Computed values

Compound  Space group  System  Theory  Remark  Result  experimental value
hexagonal zinc telluride  P6$_3$mc  -  PBEsol  -  G$_H$ 23.97 GPa; VRH Young's modulus 62.11 GPa; c$_{11}$ 84.94 GPa; c$_{12}$ 37.42 GPa; c$_{13}$ 27.36 GPa  ZnTe (F-43m): shear modulus = 23.5 GPa, Young's modulus = 60 GPa (polycrystal, 298 K)
alpha-manganese telluride  P6$_3$/mmc  -2% biaxial strain parallel to (0001)  LDA  -  total magnetic moment per atom 0.00 μB per atom  -
germanium tetrabromide  P$\bar{4}$3m  +3% biaxial strain parallel to (001)  rev-vdW-DF2  doubtful  hole conductivity effective mass (directional harmonic mean) 2.444 m0  -
beta-quartz silica  -  under 5 GPa pressure  TPSS  -  average electron effective mass 0.53 m0  SiO2 (amorphous): electron mass = 0.5 m_e (film, tunnelling effective mass, thermally grown thin oxide, Fowler-Nordheim tunnelling)
RuO2  P42/mnm  at 3 GPa  PBEsol  -  ΔV/V -1.047 %  -
CoBC  P-6m2  at 1.5 GPa  PBE  -  DOS within ~0.2 eV of E$_F$ 1.004 states/eV per atom; ⟨v$_F$⟩ 1.941 10⁵ m/s; spin polarization near E$_F$ -86.56 %; highest spin magnetic moment among all atomic sites 1.570 μB  -
MoSTe  -  2D form, ε$_{xx}$ = +2%, other strain components zero, x ∥ shortest lattice vector  r2SCAN  doubtful  valence band maximum below the vacuum level 5.97 eV  -
CsNaCd8Sb6  Pmmm  -  MACE-MPA-0 (machine-learned potential)  -  average volume per atom 32.1 Å3/atom  -
Sb$_2$Se$_5$Sn$_2$  Cm  [100] axis strained uniaxially by -1%  r2SCAN  -  average volume per atom 28.7 Å3/atom  -
Cd$_5$PbS$_3$Se$_3$  Cm  -  PBEsol  doubtful  hole conductivity effective mass (directional harmonic mean) 0.802 m0  -
Mo$_4$S$_7$Se  P3m1  under 2 GPa pressure  PBE+D3(BJ)  -  cell length a 3.145 angstrom; c-axis lattice parameter 23.77 angstrom; volumetric mass density 5.604 g/cc; ⟨d$_{NN}$⟩ 2.403 angstrom; shortest center-to-vertex distance in the Mo coordination polyhedron 2.386 angstrom; longest Mo–neighbour distance in the first coordination sphere 2.509 angstrom  -
Ge$_5$Si  P3m1  under 1 GPa pressure  PBEsol  -  ΔV/V -1.305 %  -